Formula, Case, Method, Remark, Mean bond length in cation plane 13 from the P+ surface [Å], Mean bond length in cation plane 14 from the P+ surface [Å], Mean bond length in cation plane 15 from the P+ surface [Å], Mean bond length in cation plane 16 from the P+ surface [Å]
unsupported 16-cation-layer (011) slab cleaved from ferroelectric o-Hf0.5Zr0.5O2 (Pca21), "polar axis along c, alternating Hf and Zr planes, clean surfaces", r2SCAN+rVV10, not checked against measurements; it may have no barrier to the lower form; only metastable, 2.125, 2.126, 2.132, 2.082